Simulation summary

Formula, Theory, Result
"wide model 6 of the a-Ti0.50Si0.50/Si interface with As_Si in plane 4 (site 6, 4 Si in the first shell)", HSE06 + SOC, segregation energy relative to the bulk -0.56 eV; change in electron Schottky barrier height -0.416 eV
substitutional B on Si site 2 (3 Ti and 2 Si neighbors) in the film of the amorphous Ti0.33Si0.67/Si contact (sample 3), HSE06 + SOC, segregation energy relative to the bulk -1.10 eV; change in electron Schottky barrier height 0.04 eV
"P for Si in plane 2 (site 3, with 1 Ti, 2 Ge and 2 Si as neighbours) at a contact of amorphous Ti0.62(Si,Ge)0.38 on Si0.5Ge0.5, sample 2", "r²SCAN (VASP, relaxed)", segregation energy relative to the bulk -0.65 eV; change in electron Schottky barrier height -0.170 eV; change in volume relative to the undoped structure 6.84 Å^3